Simulation summary

According to DFT-LDA, the point defect V_In⁰ (site 2 of 4) in In4AlP4Sb [Cm, no. 8] (30-atom simulation cell, with respect to the elemental phases) (remark: doubtful: it includes the strain energy of another functional's geometry) has a defect formation energy of 4.03 eV.
According to BEEF-vdW, the point defect V_Ga⁰ in Ba3Zn4Ga2 [C2/m, no. 12] (27-atom simulation cell, with respect to the elemental phases) (remark: doubtful: it includes the strain energy of another functional's geometry) has a defect formation energy of 0.98 eV.
At the OFR2 level, a neutral Pt vacancy (10-fold site) in Ca2Pt6Si3 [P31m] (33-atom cell, from the pure elements) (remark: doubtful: it includes the strain energy of another functional's geometry) shows a defect formation energy of 1.59 eV.
At the r2SCAN meta-GGA level, the point defect B_i⁰ in Ta6WC7 [P-1, no. 2] (42-atom simulation cell, with respect to the elemental phases) shows a defect formation energy of 3.03 eV.
At the r2SCAN+rVV10 level, the point defect V_O⁰ (1-fold site) in β-ferrous sulfate (48-atom simulation cell, with respect to the elemental phases) (remark: doubtful: it includes the strain energy of another functional's geometry) shows a defect formation energy of 3.16 eV.
At the HSE06 hybrid DFT level, the point defect S_i⁰ in In5S8 [I-4m2, no. 119] (S-rich case, periodic cell with 26 atoms) (remark: doubtful: it includes the strain energy of another functional's geometry) shows a defect formation energy of -1.69 eV.
At the HSE06 hybrid DFT level, the point defect V_Zn⁰ (site 1 of 2) in Sc2Zn3Si [Fmmm, no. 69] (36-atom simulation cell, with respect to the elemental phases) (remark: doubtful: it includes the strain energy of another functional's geometry) shows a defect formation energy of 1.27 eV.
According to HSE06 hybrid DFT, the point defect V_Pb⁰ in a sheet of In2PbF4 (28-atom simulation cell, with respect to the elemental phases) (remark: doubtful: it includes the strain energy of another functional's geometry) has a defect formation energy of 2.86 eV.
According to PET-MAD-S 1.6 (machine-learned potential), the point defect V_W⁰ in WAl3 [Pmm2, no. 25] (W-rich case, periodic cell with 32 atoms) has a defect formation energy of 1.44 eV.
According to DFT (PBEsol), the point defect Mo_Zr⁰ in ZrNbMo [Imma, no. 74] (36-atom simulation cell, with respect to the elemental phases) has a defect formation energy of 1.10 eV.
At the r2SCAN+SOC level, the point defect Ru_Ta⁰ in TaRu5Al4 [P4/mmm, no. 123] (40-atom simulation cell, with respect to the elemental phases) (remark: doubtful: it includes the strain energy of another functional's geometry) shows a defect formation energy of 2.45 eV.
According to SOGGA, the point defect N_i⁰ in Ru2PtAl3 [Cmmm, no. 65] (24-atom simulation cell, with respect to the elemental phases) (remark: doubtful: it includes the strain energy of another functional's geometry) has a defect formation energy of 1.31 eV.
At the r2SCAN meta-GGA level, the point defect V_P⁰ (site 1 of 4) in In2GaP2As [Cm, no. 8] (36-atom simulation cell, with respect to the elemental phases) shows a defect formation energy of 3.14 eV.
According to DFT (PBEsol), the point defect V_In⁰ (site 3 of 3) in In5GaP4Sb2 [C222, no. 21] (24-atom simulation cell, with respect to the elemental phases) (remark: doubtful: it relaxed to a cell whose proportions differ from the given one's by over 8%) has a defect formation energy of 3.13 eV.
According to MACE-MPA-0 (machine-learned potential), a neutral Bi-on-La antisite in La2BiSbTe2 [P-4m2] (24-atom cell, from the pure elements) has a defect formation energy of 4.09 eV.
At the DFT (PBEsol) level, a neutral U vacancy in Cs2UO2Cl4 [C2/m] (36-atom cell, from the pure elements) shows a defect formation energy of 13.99 eV.